Calculated properties

| Compound | Space group | System | Functional | Remark | Net spin moment of the cell [μB] | Largest spin moment on one atom [μB] |
|---|---|---|---|---|---|---|
| BaSrHf2O6 | Cmmm, No. 65 | point defect N_O (site 2 of 3), doped with 16.7% nitrogen | DFT (r2SCAN) | - | 1 | 0.649 |
| zinc blende aluminum nitride | - | point defect H_i (q = 0), 54 atoms per supercell | DFT-LDA | doubtful | 0.094 | 0.003 |
| BP | R3m | O substituting for P, 1 in 25 | rVV10 | doubtful: the moment doesn't fit the electron count, so bands are partly filled on this k-mesh | 0.751 | 0.020 |
| half-Heusler GdPtBi | - | point defect O_i (q = 0), 24 atoms per supercell | DFT (PBE) | doubtful | 55.33 | 6.930 |
| VCoSb | F-43m | neutral Sb vacancy, 24-atom cell | DFT (PBEsol) | - | 2.817 | 1.647 |
| β-gallium selenide | P63/mmc, No. 194 | point defect C_Ga, substituted fraction x = 1/16 | optB88-vdW | doubtful: the moment doesn't fit the electron count, so bands are partly filled on this k-mesh | 0.556 | 0.137 |
| HfZrGe2O8 | I-4, No. 82 | point defect Bi_Ge (site 1 of 2), substituted fraction x = 1/4 | DFT (PBE) | - | 0.951 | 0.175 |
| AlBN2 | R3m | neutral Al vacancy, 28-atom cell | DFT (PBEsol) | - | 3 | 0.550 |
| Ga8P7As | F-43m | Si substituting for P (site 2 of 2), 7.14% Si | DFT-LDA | doubtful | 0.178 | 0.027 |
| Al5P4As | I-4, No. 82 | point defect Al_As (q = 0), 40 atoms per supercell | DFT (PBEsol) | - | 1.999 | 0.163 |
| Sn4SiGeN8 | Pm | Al substituting for Sn (site 3 of 4), 12.5% Al | DFT (PBEsol) | doubtful | 0.174 | 0.033 |
| TiSnS3Se | P3m1, No. 156 | point defect Sb_S (site 1 of 3), doped at 1 in 12, biaxially strained by +1.6% in the (0001) plane | optB88-vdW | doubtful | 0.084 | 0.030 |